Calculated properties

dehydrated amorphous SiO2 surface exposing strained silicon atoms and bearing 1.4 free OH groups per square nanometer, Mg atom (bonded to 6 C, and to O of the surface) of intact adsorbed MgCp2, θ = 0.69 nm⁻² by HSE06 ΔSCF on r2SCAN+rVV10 geometries (remark: not checked against measurements; one small patch, and a learned potential made the glass; the surface is metastable, as it has a lower form; partly dissociated, with a bond stretched by over 18%; at best metastable, as a reacted form is lower) -> core-level Mg 2p3/2 binding-energy shift (relative to Mg bonded to 10 C in gaseous MgCp2) 0.71 eV
bare, unpassivated (100) MgO, surface Mg atom (bonded to 4 O, and to F of the adsorbate; 0.1 Å below the adsorbate-free surface's top heavy atom) beside reacted hexafluorobutadiene (split into C4F5 (on Mg and O) and F (on Mg)), θ = 0.71 nm⁻² by PBEsol ΔSCF on r2SCAN+rVV10 geometries (remark: its lab check passed, but had no case like this; other products may be lower) -> core-level Mg 2p3/2 binding-energy shift (relative to the substrate's own line) 1.19 eV